First-principles data

crystal; symmetry; system; method; orientation-averaged phonon thermal conductivity at 500 K from r²SCAN Boltzmann transport calculations [W/mK]; lowest directional κL at 500 K (r2SCAN, phonon BTE) [W/mK]; ratio of maximum to minimum directional lattice thermal conductivity at 500 K from the Boltzmann transport equation with the r2SCAN functional; mean phonon Γ/ω at 500 K (r2SCAN BTE) [%]; fractional contribution of intermode tunnelling to κph at T = 500 K from the phonon Boltzmann equation in r2SCAN [%]
wurtzite AlN; -; temperature: 500; Boltzmann equation in r2SCAN; 160.58; 149.87; 1.11; 0.40; 0.00
monoclinic Pb₄Sn₂TaAsO₁₃; P2₁; temperature: 500; Boltzmann equation in r2SCAN; 1.09; 1.06; 1.05; 6.87; 68.92